Computed values

formula & case & method & remark & result \\
\hline
reaction MoO2(acac)2* → MoO(acac)2* + O* on Mo(110) precovered with 9.1 H per nm² & 1.75 nm² cell, acac: acetylacetonate & r²SCAN+rVV10//rev-vdW-DF2 & the same calculation in rev-vdW-DF2 missed its lab check on clean surfaces' barriers; the barrier may be too high, as the path starts above the reactants' lowest state; only an estimate, as no saddle converged & E_a from the adsorbed reactant 0.70 eV; transition-state level on the energy profile, with the gas-phase reactant as zero -5.55 eV \\
reaction Al(CH3CH(CH2)CH3)3* → Al(CH3CH(CH2)CH3)2* + CH3CH(CH2)CH3* on Al/Ni-terminated NiAl(110) precovered with 3.0 (Cp) per nm² & A = 1.64 nm² & r²SCAN+rVV10//rev-vdW-DF2 & the same calculation in rev-vdW-DF2 missed its lab check on clean surfaces' barriers; it may split as it lands; the barrier may be too high, as the path starts above the reactants' lowest state; the saddle has no imaginary mode on a rigid slab & E_a from the adsorbed reactant 1.83 eV \\
dissociation of Al(N(CH₃)₂)Cl* into AlCl* and N(CH₃)₂* on Al-terminated γ-TiAl(110) & - & optB88-vdW//rev-vdW-DF2 & the same calculation in rev-vdW-DF2 missed its lab check & E_a from the adsorbed reactant 0.90 eV \\
RuOF(ads) → RuO(ads) + F(ads) on Ru(0001) at an O precoverage of 7.9 nm⁻² & A = 1.02 nm² & optB88-vdW//rev-vdW-DF2 & the same calculation in rev-vdW-DF2 missed its lab check on clean surfaces' barriers; the barrier may be too high, as the path starts above the reactants' lowest state & E_a from the adsorbed reactant 1.25 eV; activation energy of the reverse reaction from the separately adsorbed products 0.25 eV; E_TS(covered) − E_TS(clean), both relative to the gas phase 1.65 eV \\
SiClI(ads) → SiI(ads) + Cl(ads) on Si-terminated CoSi₂(111) & - & RPBE//rev-vdW-DF2 & - & E_a from the adsorbed reactant 0.69 eV \\
the reaction cyclo[CH(SiH)CHCHCHCH]* → (Cp)* + SiH* on Ni/Si-terminated NiSi(010) (axes b < a < c) & - & RPBE//rev-vdW-DF2 & - & E_a from the adsorbed reactant 0.61 eV \\
the reaction HCO* → CH* + O* on Rh(111) & - & rev-vdW-DF2 & this method missed its lab check & E_a from the adsorbed reactant 1.28 eV \\
H₂O₂* → 2 OH* on Ir(111) & - & rev-vdW-DF2 & this method missed its lab check & E_a from the adsorbed reactant 0.07 eV; transition-state level on the energy profile, with the gas-phase reactant as zero -0.59 eV \\
MoO(NH)Cl₄* → MoOCl₄* + NH* on the Mo/N-terminated β-Mo₂N(001) surface & - & r²SCAN+rVV10//rev-vdW-DF2 & the same calculation in rev-vdW-DF2 missed its lab check & E_a from the adsorbed reactant 0.46 eV \\
Ti(NH₃)F₂* → Ti(NH₂)F₂* + H* on N/Ti-terminated TiN(100) & - & rev-vdW-DF2 & this method missed its lab check; the barrier may be too low, as DFT didn't follow the whole path & E_a from the adsorbed reactant 0.67 eV \\
reaction HMe-amd* → Me-amd* + H* on Si-terminated MnP-type RhSi(011) (axes b < a < c) & HMe-amd: N,N'-dimethylacetamidine, Me-amd: N,N'-dimethylacetamidinate & RPBE//rev-vdW-DF2 & - & E_a from the adsorbed reactant 0.96 eV; transition-state level on the energy profile, with the gas-phase reactant as zero -0.09 eV \\
the reaction AlH2I* → AlHI* + H* on Al-terminated Al3Ti(110) & - & r²SCAN+rVV10//rev-vdW-DF2 & the same calculation in rev-vdW-DF2 missed its lab check & E_a from the adsorbed reactant 0.43 eV; transition-state level on the energy profile, with the gas-phase reactant as zero -1.85 eV \\